DFT results

CSi2 in P3m1, no. 156
functional: MS2
N(E) within ~0.2 eV of EF: 0.183 states/eV per atom

diamond cubic Si, at 2 GPa
functional: DFT (PBE)
bulk modulus B0: 97 GPa
lab value: Si (diamond, Fd-3m) at ambient pressure: bulk modulus = 99 GPa

CdSb2O6 in P-31m, no. 162
functional: DFT (PBEsol)
remark: doubtful
hole effective mass mh* harmonically averaged over directions: 3.545 m_0

half-Heusler HfNiSn, at 4 GPa
functional: PET-OMAD-S (machine-learned potential)
directionally averaged lattice thermal conductivity κL at 300 K: 16.96 W m-1 K-1
average lattice thermal conductivity of the isotopically pure crystal at 300 K: 17.36 W m-1 K-1
lab value: HfNiSn (MgAgAs type, F-43m) at ambient pressure: thermal conductivity = 7 W/(m K) (298 K, approximate value)

Heusler TiRu2Al in Fm-3m, no. 225
functional: optB88-vdW
N(E) within ~0.2 eV of EF: 0.893 states/eV per atom
average band velocity magnitude at EF: 3.357 10⁵ m/s

NaMgAs in P4/nmm, -2% biaxial strain in the (001) plane
functional: HSE06@PBE
calculated electronic band gap: 1.8 eV

AlB2-type NbB2 in P6/mmm, +0.5% uniaxial strain along [0001]
functional: r2SCAN meta-GGA
volume per atom: 9 Å3/atom

NaLi2F3 (sodium lithium fluoride) in Immm, no. 71
functional: DFT (PBEsol)
mass density: 2.707 g/cm3
average distance from each atom to its closest neighbor: 2.019 Å
cell parameter a: 2.945 Å
unit cell dimension b: 4.351 Å
lattice parameter c: 8.988 Å
mean bond length at the Li site for 6-fold coordination: 2.087 Å